As4Se3S3, sheet | PBE (remark: doubtful: it includes the strain energy of another functional's geometry) | mixing energy relative to isostructural As₂Se₃ and As₂S₃ sheets: 2.015 meV atom⁻¹
ordered As₂Se₀.₅S₂.₅, sheet | PBE | mixing energy relative to isostructural As₂Se₃ and As₂S₃ sheets: -3.044 meV atom⁻¹